Calculations on cubic AlAs (at 2 GPa) with PBE+D3 yield a conduction-band effective mass of 0.31 mₑ. Experimentally, AlAs (zincblende, F-43m) at ambient pressure has an electron mass of 0.35 m_e (X minimum).